- reaction Al(EtCp)Cl2* → AlCl2* + (EtCp)* on Al-terminated RuAl(100): r2SCAN+rVV10//rev-vdW-DF2 (remark: the same calculation in rev-vdW-DF2 missed its lab check) transition-state energy relative to the adsorbed reactant 0.96 eV, transition-state energy referenced to the vapor-phase reactant -1.35 eV
- reaction AlH3(N(CH3)3)* → AlH2(N(CH3)3)* + H* on Al/Ni-terminated NiAl(110) precovered with 1.2 acac per nm², 1.64 nm² cell, acac: acetylacetonate: r2SCAN+rVV10//rev-vdW-DF2 (remark: the same calculation in rev-vdW-DF2 missed its lab check on clean surfaces' barriers) transition-state energy relative to the adsorbed reactant 0.02 eV, transition-state energy referenced to the vapor-phase reactant -2.18 eV